We ran PBEsol ΔSCF on r²SCAN geometries on the Al_{Ga}–Ge_{Ga} center in β-gallium oxide in C2/m, No. 12 (charge +1, on the Ga site with 6 O at 1.94 to 2.07 Å and the Ga site with 4 O at 1.84 to 1.87 Å, atom: Al with 6 O at 1.87 to 1.98 Å, part of the defect) (remark: such values missed their lab check, which had only other elements) and found that its ΔE_B(Al 2p) relative to Al_Ga (q = 0) is 0.44 eV.
We ran optB88-vdW//rev-vdW-DF2 on cyclo[C(O)CCCHCHCH]* → CCCHCHCHCO* on Ir(100) (remark: the same calculation in rev-vdW-DF2 missed its lab check) and found that its activation barrier relative to the adsorbed reactant is 0.74 eV.
When La_{Al} in α-alumina (in its lowest form at each charge) is calculated with HSE (remark: the supercell may bias an open shell's anisotropy; not checked against measurements), the defect level E(+1/0) − E_v, hydrostatic strain with ΔV/V₀ = -1.5% is 0.766 eV, the defect level E(+1/0) − E_v, hydrostatic strain with ΔV/V₀ = +1.5% is 0.793 eV, the CTL (+1/0) referenced to the valence band edge, -2% in-plane biaxial strain on (001) is 0.817 eV, the CTL (+1/0) referenced to the valence band edge, +2% in-plane biaxial strain on (001) is 0.549 eV, the thermodynamic transition level (+1/0) relative to the valence band maximum, uniaxial stress along [100] giving -1% strain, energetically preferred orientation is 0.807 eV and the thermodynamic transition level (+1/0) relative to the valence band maximum, uniaxial stress along [100] giving +1% strain, energetically preferred orientation is 0.767 eV.
When gaseous WF3 (name: tungsten trifluoride) is calculated with binary-encounter-Bethe (BEB) theory on Hartree-Fock orbitals with an ωB97M-V threshold (remark: not checked against measurements; a ground state's spin is unsure), the ionization rate constant K_iz for Maxwellian electrons at T_e = 2 eV is 1.7e-16 m³/s, the ionization rate constant K_iz for Maxwellian electrons at T_e = 3 eV is 1.2e-15 m³/s, the ionization rate constant K_iz for Maxwellian electrons at T_e = 5 eV is 7.1e-15 m³/s and the ionization rate constant K_iz for Maxwellian electrons at T_e = 10 eV is 3.9e-14 m³/s.
We ran r²SCAN on rock-salt GaN co-doped with 4.17 at.% Mg and 4.17 at.% Sn (cation basis) (stress-free, one quasi-random Ga44Mg2Sn2N48 cell) (remark: the same calculation in HSE06 missed its lab check) and found that its calculated band gap (counting any defect levels) is 1.06 eV.
When the H-transfer step from adsorbed CH2CHCHCH2 to the Rh(100) surface, CH2CHCHCH2* → CH2CHCHCH* + H* is calculated with harmonic transition-state theory on r²SCAN+rVV10//rev-vdW-DF2 (remark: the same calculation in rev-vdW-DF2 missed its lab check on barriers), the log10 of the forward rate constant in s⁻¹ at 200 °C is 8.9, the log10 of the forward rate constant in s⁻¹ at 300 °C is 9.5, the log10 of the forward rate constant in s⁻¹ at 400 °C is 10.0, the common logarithm of the rate constant of the back reaction in s⁻¹ per site, at 300 °C and unit coverages is 7.9 and the log10 γ at 300 °C, γ = reaction probability per gas-surface collision is 0.0.
We ran r²SCAN+rVV10//rev-vdW-DF2 on CHOH adsorbed on the Ru(0001) surface precovered with 5.9 × 10^14 Cl atoms/cm² (1.02 nm² cell) (remark: the same calculation in rev-vdW-DF2 missed its lab check on clean surfaces; an adsorbed state may be short-lived) and found that its reaction energy to form it from the gases CH4, H2O and H2 is 1.48 eV and its change in adsorption energy relative to the clean surface (positive = weaker binding) is 0.29 eV.
We ran PBE0-D3(BJ)//ωB97X-D3(BJ) on the gas-phase dissociative ionization e⁻ + Ti(SiH3)(NMe2)3 → Ti(NMe2)3 + SiH3⁺ + 2 e⁻ (remark: not checked against measurements) and found that its reaction threshold energy from thermochemistry at 0 K is 10.64 eV.
When a Cl atom (bonded to 3 Ni of the surface) of the adsorbed product of the step MoCl5 → MoCl4* + Cl* on bare Ni(111) (coverage 1.20 per nm²) is calculated with r²SCAN+rVV10 (remark: the product may have lower forms), the smallest r(Cl–Ni) to a substrate atom is 2.29 Å, the max. Cl-Ni bond length (adsorbate-substrate) is 2.31 Å and the vertical distance above the highest heavy atom of the adsorbate-free surface is 1.8 Å.
When the insertion reaction Ti(CH3)Cl3 + SiF2 → Ti(SiF2CH3)Cl3 in the gas phase is calculated with r²SCAN-D4//ωB97X-D3(BJ) (remark: the same calculation in ωB97M-V missed its lab check on activation energies), the activation enthalpy ΔH‡ at 298 K for the singlet pathway from isolated reactants is 5.9 kJ/mol.
When Be migration by the interstitial mechanism in Ta2AlC in P63/mmc is calculated with RPBE on r²SCAN geometries (remark: not checked against measurements), the migration energy in the (001) plane is 1.06 eV, the upper bound on the barrier to 3D long-range migration, E_m is 4.76 eV and the dissolution energy of Be at the rate-limiting saddle point (reference: bulk beryllium) is 1.95 eV.
When a Ga atom (bonded to 4 O at 1.81 to 1.90 Å) (the lower in coupling of 2 such) in non-crystalline In–Ga–Zn oxide with [In]:[Ga]:[Zn] = 1:4:1 (defect-free, quenched sample 5) is calculated with r²SCAN with semicore states (remark: such values missed their lab check; a learned potential made the glass), the gallium-71 quadrupolar coupling C_Q is 10.7 MHz.
When α-Ga2O3 (R-3c) with H on 2.08% of the O sites (1.3×10²¹ cm⁻³) (periodic array of neutral dopants, at the undoped r2SCAN lattice, no spin-orbit coupling) is calculated with TASK on r²SCAN geometries (remark: not checked against measurements), the E_F relative to the CB edge (undoped host, equal number of excess electrons, jellium countercharge) is 1.214 eV.
We ran r²SCAN+rVV10 on the band of the bend of GeH bonded to Ge and Si (the higher in wavenumber of 2 such; one mode per cell) at the reacting site after the step GeH3* → GeH* + H2(g) (at the two atoms of one dimer (Ge-GeH3 and Ge-H)) on Si(001)-(2×1):H surface (termination intact outside the sites involved) (2.4 nm² cell) (remark: not checked against measurements; the product may have lower forms) and found that its per-cell infrared absorption intensity for light polarized normal to the surface is 1.2 km/mol.
We ran r²SCAN+rVV10 on the reaction C2H5* + H* → C2H6(g) (recombinative desorption) at two bonded surface atoms (In-C2H5 and As-H) on otherwise uncovered (110) surface of InAs (1.57 nm² cell) (remark: this method missed its lab check on barriers) and found that its ΔE‡ is 1.42 eV and its E_b,rev referenced to the adsorbed products is 2.16 eV.
We ran r²SCAN on an O atom (bonded to 1 Ga and 3 Zn; 3.16 Å from the defect) at an O vacancy with one H 2.6 Å away (charge -1; as H on metal; the missing O was bonded to 4 Zn; the metals nearest to the vacant site are Zn at 1.5 Å, Zn at 1.6 Å, Zn at 1.8 Å, Zn at 2.1 Å and Zn at 3.5 Å) in a-Ga-Zn-O (cation ratio Ga:Zn = 1:2) (remark: such values missed their lab check; a learned potential made the glass; metals trap two of the electrons, and in HSE06 such forms are almost never as stable as charge +1) and found that its C_Q(¹⁷O) is -2.12 MHz and its asymmetry parameter η of the electric field gradient tensor is 0.66.
When an In atom (with a share of the trapped electrons; neighbours O at 2.10, 2.11 and 2.13 Å; nearest metal In at 2.76 Å; 1.49 Å from the defect) at an O vacancy with one H 3.4 Å away (charge -1; as H on metal; the missing O was bonded to 3 In and 1 Ga; the metals nearest to the vacant site are In at 1.5 Å, In at 2.0 Å, Ga at 2.2 Å, In at 3.3 Å and Ga at 3.6 Å) in a-In-Ga-O (cation ratio In:Ga = 1:1) is calculated with HSE06 on r²SCAN geometries (remark: such values missed their lab check, which had only other elements; a learned potential made the glass; metals trap two of the electrons, and in HSE06 such forms are almost never as stable as charge +1), the C_Q (e²qQ/h) of ¹¹⁵In is -252 MHz and the asymmetry parameter η of the electric field gradient tensor is 0.75.
We ran r²SCAN ΔSCF on r²SCAN+rVV10 geometries on a surface Co atom (bonded to 9 Co, and to N and C of the adsorbate; 0.2 Å above the adsorbate-free surface's top heavy atom) beside the adsorbed product of the step NMe2* → MeN=CH2* + H* (earlier: NMe2 is adsorbed alone) on bare Co(0001) (coverage 1.19 per nm²) (remark: its lab check passed, but had no case like this; the product may have lower forms; about the mean of a spin-split line) and found that its ΔBE(Co 2p3/2) vs. the substrate peak is 0.04 eV, its Co 2p3/2 initial-state shift vs. the substrate line is -0.08 eV and its relaxation contribution to the Co 2p3/2 chemical shift with respect to the substrate peak is 0.12 eV.
When the reaction O-SiH2(NHtBu)* + NH2 → O-SiH(NHtBu)* + NH3 (hydrogen abstraction by a radical; following O-H* + SiH2(NHtBu)2 → O-SiH2(NHtBu)* + tBuNH2; the grafted Si is bonded to one O of the surface) on low-cristobalite SiO2(101) carrying 4.9 single (Q³) SiOH groups per 100 Å² (1.63 nm² cell) is calculated with transition-state theory on rev-vdW-DF2//r²SCAN+rVV10 (remark: not checked against measurements; depends by tenths of an eV on whether the radical is hydrogen-bonded; depends on whether the radical takes a hydrogen bond), the log10 surface reaction rate constant (s⁻¹, from the adsorbed state, 100 °C) is 10.7, the log10 surface reaction rate constant (s⁻¹, from the adsorbed state, 200 °C) is 11.3, the log10 surface reaction rate constant (s⁻¹, from the adsorbed state, 300 °C) is 11.6 and the log10 surface reaction rate constant (s⁻¹, from the adsorbed state, 400 °C) is 11.9.
We ran HSE on Ru_{Si} in 3C-silicon carbide in F-43m, No. 216 (3C polytype, charge +1, spin 1/2, about D2d symmetry, nucleus: C with 3 Si at 1.90 to 1.92 Å and 1 Ru at 1.96 Å, 1.96 Å from the atom with the most spin, mean of 4 alike) and found that its smallest-magnitude principal component of the carbon-13 HFC tensor is -3.00 MHz, its ¹³C hyperfine tensor eigenvalue with the second-largest absolute value is -14.2 MHz, its A(¹³C) principal value (largest in magnitude) is -15.2 MHz and its core contribution to A_iso(¹³C) is -1.37 MHz.
When an O atom (bonded to 2 In and 2 Ga; 3.83 Å from the defect) at an O vacancy (charge 0; the missing O was bonded to 3 In and 1 Ga; nearest metals Ga at 1.8 Å, In at 2.0 Å, In at 2.0 Å, In at 2.8 Å and In at 3.6 Å) in amorphous In-Ga oxide (In:Ga = 1:2) is calculated with r²SCAN (remark: such values missed their lab check; a learned potential made the glass), the C_Q(¹⁷O) is 3.77 MHz and the asymmetry parameter η of the electric field gradient tensor is 0.64.
We ran HSE on V_N defect in the interface region of Al2O3 on Al0.25Ga0.75N(0001) (6.1 Å into the Al0.25Ga0.75N from interface 2, the N face, (000-1), of Al0.25Ga0.75N against Al2O3, at a site bonded to 4 Ga) (remark: one site in one model; a metastable level; not converged with the cell's size; this method missed its lab check) and found that its trap energy E_T − E_v in Al0.25Ga0.75N band-edge reference, vertical transition +3 → +2 is 1.98 eV, its E(q = +2, geometry of q = +3) − E(q = +2, relaxed geometry) is 0.99 eV, its trap energy E_T − E_v in Al0.25Ga0.75N band-edge reference, vertical transition +2 → +3 is 0.06 eV, its E(q = +3, geometry of q = +2) − E(q = +3, relaxed geometry) is 0.93 eV and its ΔQ between the relaxed geometries of charge states +3 and +2 is 3.8 amu^½ Å.
We ran rev-vdW-DF2//r²SCAN+rVV10 on the reaction Cu(PMe3)* + Br* → Cu vacancy + CuBr(PMe3)(g) at a top Cu atom (originally bonded to 3 Br) on CuBr(110) (1.78 nm² cell) (remark: not checked against measurements; the whole slab distorted, so it may not be the real surface) and found that its E_des(etch product) is 1.52 eV.
When an O atom (neighbours Ga at 1.94 Å (which has 3 O), Ga at 1.94 Å (5 O), In at 2.12 Å (6 O); 3.54 Å from the defect) at an O vacancy (charge 0; the missing O was bonded to 3 Ga; nearest metals Ga at 1.9 Å, Ga at 2.2 Å, Ga at 2.4 Å, Ga at 2.6 Å and Ga at 3.9 Å) in a-In-Ga-O (cation ratio In:Ga = 1:5) is calculated with r²SCAN (remark: not checked against measurements; a learned potential made the glass; with the core hole its sign may differ), the ΔE_B(O 1s, initial state) with respect to the pristine-film O average is -0.61 eV and the ΔE_B(O 1s, initial state) with respect to the same site in the defect-free cell is -0.80 eV.